When the reaction Al* + F* + Hacac(g) → Al(acac)* + HF(g) at a top Al atom (originally bonded to 6 F) on 6-fold site of α-AlF3(01-12) (surface unit cell of 1.92 nm²) is calculated with ωB97M-V//r2SCAN+rVV10 (remark: not checked against measurements), the ligand uptake energy (negative = exothermic) is -1.33 eV.